Computed values

With r²SCAN+rVV10 with HSE06 band edges, we obtain for Mg_{Be} in Sn₂BeMgAs₄ [No. 82] (in the growth limit that most favours this defect) a defect formation enthalpy with the Fermi energy at midgap of 0.08 eV.
With r²SCAN, we obtain for the (001) surface of Ga2SiSe [I-42d] (ending in half a plane of Ga over SiSe) a surface energy of 0.99 J/m2.
Calculations on a Zr₆CO(10-11) slab [No. 163] (Zr termination above Zr) with r²SCAN yield a work function Φ of 3.29 eV.
With r²SCAN, we obtain for a ZnPrSbO(1 0 2) slab [No. 129] (ZnO termination above Sb) a surface energy of 0.59 J/m2.